DFT results

Compound & System & Theory & Remark & Quadrupole coupling C_Q of ⁷¹Ga [MHz] & Field-gradient asymmetry η \\
\hline
amorphous oxide with a metal composition of In:Ga:Zn = 5:1:3 & Ga atom (bonded to 5 O; 4.00 Å from the defect) at an O vacancy (charge 0; the missing O was bonded to 1 Ga and 2 Zn; nearest metals Ga at 1.6 Å, Zn at 1.7 Å, Zn at 1.7 Å, Zn at 3.0 Å and Zn at 3.2 Å) & r²SCAN & such values missed their lab check; a learned potential made the glass & -22.6 & 0.42 \\